Formula & Symmetry & Functional & Remark & Result \\
\hline
Y2WSiO8 & I-4 & HSE06 & - & calculated bandgap 4.5 eV \\
β-zirconium nitride bromide & - & r²SCAN+D4 & or more & maximum directional electron effective mass 50 mₑ \\